DFT results

formula  case  theory  remark  stable defect charge at EF − EV = 0, with EV that of GaN [e]  stable defect charge state at EF = EC of GaN [e]
V_N–F pair near the Si3N4/GaN heterointerface on the polar faces  interface 1, GaN (0001) (Ga face)/amorphous Si3N4, d = 1.2 Å into the Si3N4  HSE06 hybrid DFT  one site in one model; shallow levels aren't counted  2  0.00